Calculated properties

With LDA, we obtain for orthorhombic caesium selenide(010) (Fdd2) (19.2 Å film) an ionization potential (IP) of 2.85 eV.